Calculated properties

When an O atom (neighbours Zn at 1.93 Å (which has 3 O), Zn at 1.97 Å (4 O), In at 2.11 Å (5 O), Zn at 2.26 Å (4 O); 3.2 Å from the defect) at interstitial H (charge -1; as H on metal; nearest metals Zn at 1.7 Å, Zn at 1.8 Å, In at 3.1 Å, In at 3.4 Å and Zn at 3.7 Å) in reduced-density amorphous InGaZnO4 (ρ = 5.24 g cm⁻³) is calculated with HSE06 on r²SCAN geometries (remark: such values missed their lab check; a learned potential made the glass; the structure isn't a minimum in HSE06; usually not the lowest form at this charge; includes a lasting rearrangement of the glass), the quadrupole coupling C_Q of ¹⁷O is -2.69 MHz and the field-gradient asymmetry η is 0.73.
When a defect pair of nitrogen incorporated on the oxygen sublattice and nitrogen incorporated on the oxygen sublattice in α-quartz silicon(IV) oxide in P3_221 (charge -1, spin 1/2, about C1 symmetry, nucleus: O with 2 Si at 1.59 to 1.65 Å, 2.73 Å from the atom with the most spin) is calculated with HSE06 (remark: HSE06, which gave the structure, may spread the hole too far), the principal ¹⁷O hyperfine value (smallest in size) is 0.41 MHz, the principal ¹⁷O hyperfine value (middle in size) is 3.64 MHz, the principal ¹⁷O hyperfine value (largest in size) is 4.32 MHz and the core-polarization part of the isotropic ¹⁷O hyperfine coupling is 0.85 MHz.